With time-dependent r2SCAN, we obtain for Mn4PdS8 (C2/m) an energy loss at the strongest EEL peak by time-dependent density functional theory of 22.2 eV.

With r2SCAN+rVV10, we obtain for a (213) slab of SrIr2In2 (I4/mmm) an E_vac − EF of 3.82 eV.

Calculations on CoTi2O5 (Cmcm) with DFT-HSE06 (remark: with a line 89% as strong at 171 cm⁻¹) yield a position of the strongest Raman peak (HSE06) of 793 cm-1.

Calculations on a (110) slab of Heusler Ni2TaAl (without spin polarization) with DFT-r2SCAN yield an E_vac − EF of 4.48 eV.

With DFT-r2SCAN, we obtain for a (001) slab of Sm3NiSi2 (Pnma) an E_surf of 1.14 J/m^2.

With DFT-r2SCAN, we obtain for YNbPt6 (P4/mmm) an average volume per atom of 16.4 Å3/atom.

With DFT-r2SCAN, we obtain for Pr4IrAl (F-43m) a shear modulus μ of 24 GPa and a modulus of elasticity of 63 GPa.

With r2SCAN+rVV10, we obtain for Zn2In2S5 (R3m) a formation enthalpy of -0.78 eV/atom.

Calculations on half-Heusler CoMnTe with DFT-r2SCAN yield a ρ_calc of 8.03 g cm⁻³, an energy relative to competing phases of 257 meV atom⁻¹, a cohesion energy of 3.56 eV/atom and a density of states at the Fermi level of 0.41 per eV per atom.

With DFT-PBEsol, we obtain for MnIr2 (Cm) a largest phonon-limited transport spin polarisation along any direction of 0.00 %, an unsigned mean current spin polarisation with phonon scattering alone of 0.00 % and a ρel-ph (T = 300 K, lowest-resistivity direction) of 36.23 μΩ·cm.

Calculations on SrB2S4 (P21/c) with DFT-HSE06 yield a calculated direct band gap of 3.82 eV and a calculated band gap with SOC of 3.82 eV.

Calculations on CaCe2ThN4 (I4/mmm) with DFT-r2SCAN yield an average volume per atom of 16.6 Å3/atom.